At the scalar-relativistic MP2 level, a free pair of neutral phosphorus and cesium atoms (lowest-energy state found, with respect to the isolated atoms) (remark: not checked against measurements) shows a V(r = 1.6 Å) of 15.87 eV, a V(r = 1.8 Å) of 6.820 eV, a V(r = 2 Å) of 2.862 eV, a V(r = 2.2 Å) of 1.181 eV, a V(r = 2.4 Å) of 0.506 eV and a V(r = 2.6 Å) of -0.338 eV. At the scalar-relativistic r2SCAN level, an isolated pair of neutral Ar and Se atoms (lowest electronic state found, relative to the separate atoms) (remark: not checked against measurements) shows a V(r = 1.1 Å) of 75.78 eV, a V(r = 1.2 Å) of 49.58 eV, a V(r = 1.3 Å) of 32.33 eV, a V(r = 1.4 Å) of 21.09 eV, a V(r = 1.5 Å) of 13.82 eV and a V(r = 1.6 Å) of 9.121 eV. According to scalar-relativistic ωB97M-V, a free pair of neutral zinc and technetium atoms (lowest-energy state found, with respect to the isolated atoms) (remark: not checked against measurements) has a V(r = 0.7 Å) of 584.6 eV, a V(r = 0.8 Å) of 342.8 eV, a V(r = 0.9 Å) of 211.1 eV, a V(r = 1 Å) of 133.5 eV, a V(r = 1.1 Å) of 85.55 eV and a V(r = 1.2 Å) of 55.42 eV. At the scalar-relativistic MP2 level, a free pair of neutral nitrogen and copper atoms (lowest-energy state found, with respect to the isolated atoms) (remark: not checked against measurements) shows a V(r = 0.125 Å) of 9782.9 eV, a V(r = 0.15 Å) of 7067.5 eV, a V(r = 0.2 Å) of 4000.4 eV, a V(r = 0.25 Å) of 2472.3 eV, a V(r = 0.3 Å) of 1642.9 eV and a V(r = 0.35 Å) of 1148.5 eV. According to scalar-relativistic MP2, a free pair of neutral sodium and chromium atoms (lowest-energy state found, with respect to the isolated atoms) (remark: not checked against measurements) has a V(r = 0.15 Å) of 9248.8 eV, a V(r = 0.2 Å) of 5271.5 eV, a V(r = 0.25 Å) of 3300.0 eV, a V(r = 0.3 Å) of 2230.9 eV, a V(r = 0.35 Å) of 1570.7 eV and a V(r = 0.4 Å) of 1090.0 eV. At the scalar-relativistic PBE0 level, an isolated pair of neutral I and Cs atoms (lowest electronic state found, relative to the separate atoms) (remark: not checked against measurements) shows a V(r = 0.35 Å) of 10336.4 eV, a V(r = 0.4 Å) of 7212.3 eV, a V(r = 0.45 Å) of 5171.3 eV, a V(r = 0.5 Å) of 3799.9 eV, a V(r = 0.6 Å) of 2102.5 eV and a V(r = 0.7 Å) of 1272.0 eV. At the scalar-relativistic PBE0 level, a free pair of neutral bromine and molybdenum atoms (lowest-energy state found, with respect to the isolated atoms) (remark: not checked against measurements) shows a V(r = 2.2 Å) of -2.881 eV. At the scalar-relativistic MP2 level, a free pair of neutral germanium and bismuth atoms (lowest-energy state found, with respect to the isolated atoms) (remark: not checked against measurements) shows a V(r = 0.8 Å) of 595.5 eV, a V(r = 0.9 Å) of 364.5 eV and a V(r = 1 Å) of 225.1 eV. At the scalar-relativistic MP2 level, a free pair of neutral rubidium and platinum atoms (lowest-energy state found, with respect to the isolated atoms) (remark: not checked against measurements; lacks spin-orbit coupling, which matters here) shows a V(r = 1.8 Å) of 3.026 eV, a V(r = 2 Å) of -0.559 eV and a V(r = 2.2 Å) of -1.827 eV. At the scalar-relativistic r2SCAN level, an isolated pair of neutral Sc and Cr atoms (lowest electronic state found, relative to the separate atoms) (remark: not checked against measurements) shows a V(r = 0.5 Å) of 966.9 eV, a V(r = 0.6 Å) of 532.1 eV, a V(r = 0.7 Å) of 286.7 eV, a V(r = 0.8 Å) of 164.4 eV, a V(r = 0.9 Å) of 100.3 eV and a V(r = 1 Å) of 60.67 eV. According to scalar-relativistic Hartree-Fock, a free pair of neutral titanium and strontium atoms (lowest-energy state found, with respect to the isolated atoms) (remark: not checked against measurements) has a V(r = 2 Å) of 5.488 eV, a V(r = 2.2 Å) of 3.649 eV, a V(r = 2.4 Å) of 2.439 eV and a V(r = 2.6 Å) of 1.679 eV. At the scalar-relativistic CCSD(T) level, a free pair of neutral phosphorus and chlorine atoms (lowest-energy state found, with respect to the isolated atoms) (remark: not checked against measurements) shows a V(r = 1.6 Å) of 0.217 eV and a V(r = 1.8 Å) of -2.498 eV. At the scalar-relativistic Hartree-Fock level, a free pair of neutral krypton and technetium atoms (lowest-energy state found, with respect to the isolated atoms) (remark: not checked against measurements) shows a V(r = 2.2 Å) of 3.093 eV, a V(r = 2.4 Å) of 1.901 eV, a V(r = 2.6 Å) of 1.250 eV, a V(r = 2.8 Å) of 0.854 eV and a V(r = 3 Å) of 0.589 eV. According to scalar-relativistic MP2, a free pair of neutral silicon and antimony atoms (lowest-energy state found, with respect to the isolated atoms) (remark: not checked against measurements) has a V(r = 2.2 Å) of -2.622 eV. According to scalar-relativistic ωB97M-V, an isolated pair of neutral N and Cl atoms (lowest electronic state found, relative to the separate atoms) (remark: not checked against measurements) has a V(r = 0.35 Å) of 820.8 eV, a V(r = 0.4 Å) of 586.1 eV, a V(r = 0.45 Å) of 433.4 eV, a V(r = 0.5 Å) of 330.7 eV, a V(r = 0.6 Å) of 205.5 eV and a V(r = 0.7 Å) of 122.3 eV. At the scalar-relativistic ωB97M-V level, a free pair of neutral antimony and thallium atoms (lowest-energy state found, with respect to the isolated atoms) (remark: not checked against measurements) shows a V(r = 0.4 Å) of 8892.6 eV, a V(r = 0.45 Å) of 6234.1 eV, a V(r = 0.5 Å) of 4527.8 eV, a V(r = 0.6 Å) of 2554.1 eV, a V(r = 0.7 Å) of 1485.1 eV and a V(r = 0.8 Å) of 895.1 eV. According to scalar-relativistic r2SCAN, a free pair of neutral neon and gallium atoms (lowest-energy state found, with respect to the isolated atoms) (remark: not checked against measurements) has a V(r = 0.15 Å) of 10390.4 eV, a V(r = 0.2 Å) of 5946.9 eV, a V(r = 0.25 Å) of 3798.6 eV, a V(r = 0.3 Å) of 2511.0 eV, a V(r = 0.35 Å) of 1692.5 eV and a V(r = 0.4 Å) of 1176.4 eV. At the scalar-relativistic MP2 level, an isolated pair of neutral Br and Hg atoms (lowest electronic state found, relative to the separate atoms) (remark: not checked against measurements) shows a V(r = 1.1 Å) of 150.2 eV, a V(r = 1.2 Å) of 96.14 eV, a V(r = 1.3 Å) of 62.19 eV, a V(r = 1.4 Å) of 40.36 eV, a V(r = 1.5 Å) of 26.08 eV and a V(r = 1.6 Å) of 16.62 eV. According to scalar-relativistic r2SCAN, an isolated pair of neutral Cl and Sr atoms (lowest electronic state found, relative to the separate atoms) (remark: not checked against measurements) has a V(r = 1.8 Å) of 2.712 eV, a V(r = 2 Å) of -1.647 eV and a V(r = 2.2 Å) of -3.699 eV. At the scalar-relativistic CCSD(T) level, a free pair of neutral cobalt and zinc atoms (lowest-energy state found, with respect to the isolated atoms) (remark: not checked against measurements) shows a V(r = 0.7 Å) of 391.3 eV, a V(r = 0.8 Å) of 240.3 eV, a V(r = 0.9 Å) of 146.8 eV, a V(r = 1 Å) of 89.94 eV, a V(r = 1.1 Å) of 56.21 eV and a V(r = 1.2 Å) of 35.86 eV. At the scalar-relativistic PBE0 level, an isolated pair of neutral C and W atoms (lowest electronic state found, relative to the separate atoms) (remark: not checked against measurements; lacks spin-orbit coupling, which matters here) shows a V(r = 1.4 Å) of -1.558 eV and a V(r = 1.5 Å) of -3.720 eV. According to scalar-relativistic ωB97M-V, an isolated pair of neutral Cd and I atoms (lowest electronic state found, relative to the separate atoms) (remark: not checked against measurements) has a V(r = 1.4 Å) of 51.92 eV, a V(r = 1.5 Å) of 34.41 eV, a V(r = 1.6 Å) of 22.74 eV, a V(r = 1.8 Å) of 9.433 eV, a V(r = 2 Å) of 3.183 eV and a V(r = 2.2 Å) of 0.316 eV. At the scalar-relativistic PBE0 level, a free pair of neutral gallium and hafnium atoms (lowest-energy state found, with respect to the isolated atoms) (remark: not checked against measurements) shows a V(r = 0.35 Å) of 7833.6 eV, a V(r = 0.4 Å) of 5276.6 eV, a V(r = 0.45 Å) of 3687.0 eV, a V(r = 0.5 Å) of 2646.4 eV, a V(r = 0.6 Å) of 1415.5 eV and a V(r = 0.7 Å) of 771.6 eV. According to scalar-relativistic LDA, a free pair of neutral magnesium and yttrium atoms (lowest-energy state found, with respect to the isolated atoms) (remark: not checked against measurements) has a V(r = 1.8 Å) of 6.023 eV, a V(r = 2 Å) of 3.085 eV, a V(r = 2.2 Å) of 1.400 eV, a V(r = 2.4 Å) of 0.455 eV, a V(r = 2.6 Å) of -0.018 eV and a V(r = 2.8 Å) of -0.262 eV. According to scalar-relativistic ωB97M-V, an isolated pair of neutral Na and Ti atoms (lowest electronic state found, relative to the separate atoms) (remark: not checked against measurements) has a V(r = 0.4 Å) of 1072.4 eV, a V(r = 0.45 Å) of 766.0 eV, a V(r = 0.5 Å) of 555.8 eV, a V(r = 0.6 Å) of 312.2 eV, a V(r = 0.7 Å) of 190.9 eV and a V(r = 0.8 Å) of 125.8 eV. At the scalar-relativistic Hartree-Fock level, an isolated pair of neutral H atoms (lowest electronic state found, relative to the separate atoms) (remark: not checked against measurements) shows a V(r = 0.25 Å) of 16.47 eV, a V(r = 0.3 Å) of 9.220 eV, a V(r = 0.35 Å) of 4.605 eV, a V(r = 0.4 Å) of 1.582 eV, a V(r = 0.45 Å) of -0.424 eV and a V(r = 0.5 Å) of -1.754 eV. At the scalar-relativistic Hartree-Fock level, a free pair of neutral yttrium and thallium atoms (lowest-energy state found, with respect to the isolated atoms) (remark: not checked against measurements) shows a V(r = 0.35 Å) of 10682.3 eV, a V(r = 0.4 Å) of 7366.9 eV, a V(r = 0.45 Å) of 5164.7 eV, a V(r = 0.5 Å) of 3683.5 eV, a V(r = 0.6 Å) of 2019.7 eV and a V(r = 0.7 Å) of 1190.4 eV. At the scalar-relativistic ωB97M-V level, a free pair of neutral chlorine and iodine atoms (lowest-energy state found, with respect to the isolated atoms) (remark: not checked against measurements) shows a V(r = 0.25 Å) of 9368.9 eV, a V(r = 0.3 Å) of 6238.6 eV, a V(r = 0.35 Å) of 4215.4 eV, a V(r = 0.4 Å) of 2960.5 eV, a V(r = 0.45 Å) of 2154.7 eV and a V(r = 0.5 Å) of 1618.8 eV. At the scalar-relativistic LDA level, an isolated pair of neutral Ta and Ir atoms (lowest electronic state found, relative to the separate atoms) (remark: not checked against measurements; lacks spin-orbit coupling, which matters here) shows a V(r = 1.1 Å) of 161.7 eV, a V(r = 1.2 Å) of 95.09 eV, a V(r = 1.3 Å) of 54.29 eV, a V(r = 1.4 Å) of 28.86 eV, a V(r = 1.5 Å) of 13.17 eV and a V(r = 1.6 Å) of 3.559 eV. According to scalar-relativistic MP2, a free pair of neutral osmium and platinum atoms (lowest-energy state found, with respect to the isolated atoms) (remark: not checked against measurements; lacks spin-orbit coupling, which matters here; far from CCSD(T), as second order isn't enough) has a V(r = 1.6 Å) of 11.85 eV. According to scalar-relativistic PBE0, a free pair of neutral sulfur and lutetium atoms (lowest-energy state found, with respect to the isolated atoms) (remark: not checked against measurements) has a V(r = 1.2 Å) of 49.61 eV, a V(r = 1.3 Å) of 31.76 eV, a V(r = 1.4 Å) of 19.91 eV, a V(r = 1.5 Å) of 11.57 eV, a V(r = 1.6 Å) of 5.600 eV and a V(r = 1.8 Å) of -1.413 eV. According to scalar-relativistic CCSD(T), a free pair of neutral vanadium and manganese atoms (lowest-energy state found, with respect to the isolated atoms) (remark: not checked against measurements; less sure, as one determinant describes the pair poorly) has a V(r = 1.2 Å) of 12.44 eV, a V(r = 1.3 Å) of 5.349 eV, a V(r = 1.4 Å) of 2.036 eV, a V(r = 1.5 Å) of 0.309 eV and a V(r = 1.6 Å) of -0.327 eV.